Simulation summary

| Formula | Symmetry | Theory | Mass of H₂ liberated in step 1 per unit mass of starting material [%] |
|---|---|---|---|
| KLiBeH₄ | P6₃ | DFT (r2SCAN) | 1.71 |
| Sr3Ni2H9 | P-3m1 | DFT (r2SCAN) | 0.09 |
| SrAlH₅ | Pbcm | DFT (r2SCAN) | 1.26 |
| KFeAlH6 | Imma | DFT (r2SCAN) | 2.76 |
| NaFeAlH₆ | F4̄3m | DFT (r2SCAN) | 3.60 |
| Li₂NbH₆ | P6̄2m | DFT (r2SCAN) | 1.79 |